compound & symmetry & system & functional & result \\
\hline
BaPt2Sb2 & C2/m, #12 & (110)-oriented surface, 14.3 Å film & DFT-r2SCAN & mean distance to the nearest neighbour 2.776 Å; distance between the film's outermost nuclei 12.36 Å; shortest distance between two atoms 2.582 Å \\
SrLaPt2As2 & P-3m1 & (11-20) surface, 6.4 Å film & DFT-r2SCAN & mean distance to the nearest neighbour 2.684 Å; distance between the film's outermost nuclei 4.597 Å; shortest distance between two atoms 2.446 Å \\
AsGeNiZr & P4/nmm, #129 & (100)-oriented surface, 5.6 Å film & DFT-r2SCAN & mean distance to the nearest neighbour 2.498 Å; distance between the film's outermost nuclei 4.164 Å; shortest distance between two atoms 2.283 Å \\
Cd5Se3Te2 & I-4m2, #119 & (100)-oriented surface, 4.4 Å film & DFT-HSE06 & mean distance to the nearest neighbour 2.620 Å; distance between the film's outermost nuclei 2.935 Å; shortest distance between two atoms 2.571 Å \\
Ga3In5Se6Te2 & Cm, #8 & sheet, 1 layer & HSE06+D3 & mean distance to the nearest neighbour 2.569 Å; height between the outermost atoms 5.495 Å; lattice constant a 4.004 Å; lattice constant b 13.83 Å \\
MoSi4Ti & C2/m, #12 & (001)-oriented surface, 7.1 Å film & DFT-r2SCAN & mean distance to the nearest neighbour 2.449 Å; distance between the film's outermost nuclei 5.570 Å; shortest distance between two atoms 2.391 Å \\
Ti3Mo2 & R-3m & (0001) surface, 13.7 Å film & DFT-r2SCAN & mean distance to the nearest neighbour 2.614 Å; distance between the film's outermost nuclei 12.45 Å; shortest distance between two atoms 2.534 Å \\
CHfZr & P3m1, #156 & (11-20)-oriented surface, 6.5 Å film & DFT-r2SCAN & mean distance to the nearest neighbour 2.175 Å; distance between the film's outermost nuclei 4.885 Å; shortest distance between two atoms 2.116 Å \\
InPtSr & Pnma, #62 & (010)-oriented surface, 4.5 Å film & DFT-r2SCAN & mean distance to the nearest neighbour 2.752 Å; distance between the film's outermost nuclei 3.198 Å; shortest distance between two atoms 2.648 Å \\
TiCoGe2 & P4/nmm & (100) surface, 3.7 Å film & DFT-r2SCAN & mean distance to the nearest neighbour 2.402 Å; distance between the film's outermost nuclei 3.437 Å; shortest distance between two atoms 2.349 Å \\
GeInS3 & P-31m, #162 & sheet, 2 layers & HSE06+D3 & mean distance to the nearest neighbour 2.307 Å; height between the outermost atoms 10.11 Å; mean spacing of the layers 6.748 Å \\
Ta3Te4 & P63/m & (0001) surface, 8.9 Å film & DFT-r2SCAN & mean distance to the nearest neighbour 2.728 Å; distance between the film's outermost nuclei 8.092 Å; shortest distance between two atoms 2.645 Å \\